Simulation summary

Compound	Space group	Case	Theory	Remark	Result
ordered Sn$_{0.75}$Ge$_{0.25}$O$_2$	#8	neutral vacancy on the oxygen sublattice ($\mathrm{V_{O}}$) (site 5 of 8), pure-element reservoirs, 36-atom supercell	MACE-MPA-0 (machine-learned potential)	-	defect formation energy 3.78 eV
Cu$_3$In(100) slab	#139	9.5 Å slab	DFT-r2SCAN	-	near-Fermi-level density of states (DOS, window half-width ≈ 0.2 eV) 0.331 states/eV per atom
Cr2Fe4AlGa	P-4m2	-	TPSS	-	net spin moment 1.67 μB per atom
Sn$_2$TeSe$_6$	#12	freestanding sheet, 1-layer	r2SCAN+D3(BJ)	-	EA 5.03 eV
InGa4AlSb6	P2	neutral Sb vacancy (next to 1 Al, 2 Ga and 1 In), 24-atom cell	DFT-HSE06	-	calculated energy gap between occupied and unoccupied states 0.000 eV
MgNb$_2$Rh$_3$(101) slab	#123	11.2 Å slab	DFT-PBEsol	-	near-Fermi-level density of states (DOS, window half-width ≈ 0.2 eV) 0.759 states/eV per atom
ordered Sn$_{0.1875}$Ge$_{0.8125}$	#8	neutral vacancy on the germanium sublattice ($\mathrm{V_{Ge}}$) (site 6 of 13), supercell of 48 atoms	SG4	-	near-Fermi-level density of states (DOS, window half-width ≈ 0.4 eV) 0.175 states/eV per atom
Cs$_2$OsCl$_5$Br(100) slab	#107	14.6 Å slab	DFT-r2SCAN	-	net spin moment 0.22 μB per atom
KZnP	P63/mmc	(11-20) surface, 6.1 Å film	DFT-PBEsol	-	surface energy per unit area 0.63 J/m²
CaLa$_2$CoBi	#123	neutral calcium on the lanthanum site ($\mathrm{Ca_{La}}$), supercell of 30 atoms	r2SCAN+rVV10	-	near-Fermi-level density of states (DOS, window half-width ≈ 0.4 eV) 0.549 states/eV per atom
Ti2TaMn	P4/mmm	(110) surface, 12.6 Å film	MACE-MPA-0 (machine-learned potential)	-	surface energy per unit area 1.95 J/m²
Hf$_6$GaP$_2$(10-10) slab	#189	12.3 Å slab	DFT-r2SCAN	-	WF 3.76 eV
Bi$_2$InSb$_3$Te$_9$	#156	cadmium-on-bismuth substitution ($\mathrm{Cd_{Bi}}$) (site 1 of 2), 1 in every 6 substituted	SevenNet-l3i5+D3(BJ) (machine-learned potential)	-	substitutional energy 0.00 eV
RaSnF6	R-3	(11-20) face, 11.3 Å film	DFT-PBEsol	-	EA 4.02 eV
Sc$_2$CoNiGa$_{10}$	#123	-	MS1	-	near-Fermi-level density of states (DOS, window half-width ≈ 0.4 eV) 0.325 states/eV per atom
Al4PAsSb2	R3m	neutral Sb vacancy (site 1 of 2), 32-atom cell	DFT-r2SCAN	doubtful	net magnetic moment of the simulation cell (spin only) 1.002 μ_B
InGa4Sb5	I-4	(100) surface, 14.7 Å film	DFT-r2SCAN	-	surface energy per unit area 0.74 J/m²
Y$_5$RuIr$_4$(110) slab	#123	4.8 Å slab	DFT-HSE06	doubtful	near-Fermi-level density of states (DOS, window half-width ≈ 0.2 eV) 0.340 states/eV per atom
Mg2Ir3Zn3	Amm2	-	DFT (LDA)	doubtful: it includes the strain energy of another functional's geometry	E$_{form}$ -0.24 eV atom⁻¹
Ta$_3$W$_2$Mo$_3$(100) slab	#71	4.8 Å slab	DFT-PBEsol	-	surface energy per unit area 3.79 J/m²
ZrTi$_2$VN$_4$	#22	-	r2SCAN+rVV10	-	near-Fermi-level density of states (DOS, window half-width ≈ 0.4 eV) 0.387 states/eV per atom; highest spin moment of any atom 1.736 μ_B
Pb5STe4	C2/m	(110) surface, 8.5 Å film	GAM	-	calculated band gap E$_g$ 0.93 eV
Ru$_2$CoCu$_4$Al	#160	palladium-on-ruthenium substitution ($\mathrm{Pd_{Ru}}$) (next to 3 Al, 1 Co, 7 Cu and 3 Ru), 1 in every 8 substituted	r2SCAN+rVV10	-	substitutional energy -0.92 eV
TiMoCu	P4/nmm	(100) surface, 7.8 Å film	DFT (LDA)	-	WF 3.94 eV